compound  space group  functional  formation energy [eV per atom]
C2HfSi  P63mc  MACE-MPA-0 (machine-learned potential)  0.1